{"compound": "TlRbLi2TeSe", "space_group": "Pm", "system": "+3% biaxial strain in the (001) plane, other dimensions held", "method": "GGA-PBEsol", "mean nearest-neighbour (NN) spacing [Å]": 2.896, "minimum first-shell coordination distance d_min of Te [Å]": 2.771, "largest Te–ligand distance in the first coordination shell [Å]": 2.910}
{"compound": "Sn2Pt3S5Se5", "space_group": "P3m1", "system": "at 2 GPa", "method": "rev-vdW-DF2", "volume per atom [Å3/atom]": 20.4}
{"compound": "AgBi2Sb", "space_group": "Pmmm", "method": "GGA-PBEsol", "volume per atom [Å3/atom]": 28.1}
{"compound": "S", "space_group": "No. 15", "system": "pressurized to 4 GPa", "method": "rev-vdW-DF2", "remark": "doubtful", "mh* (harmonic average over directions) [mₑ]": 1.158}